Computed values

formula & case & functional & remark & result \\
\hline
a Ge dangling bond (backed by three Ge) with added F near the interface of nitrided GeO2 on Ge(001) & 0.9 Å into the Ge from interface 2 & hybrid DFT (HSE06) & one site in one model; a metastable level; a lower structure may be missing; the defect moves or rebonds away from this site; this method missed its lab check & transition level above valence band of Ge (-1/-2) 0.42 eV \\
O vacancy with 2 H atoms added near the interface between HfO$_{2}$ and Ge(001) & 0.4 Å into the amorphous HfO2 from interface 1, the upper (001) face of Ge against HfO2 & TASK & one site in one model; one charge is only metastable; the passivant doesn't stay bonded at the defect; includes a wider rearrangement of the stack; an unsure charge correction; the same calculation in HSE06 missed its lab check & transition level above valence band of Ge (+4/+3) -0.10 eV; transition level above valence band of Ge (+4/+2) -0.43 eV \\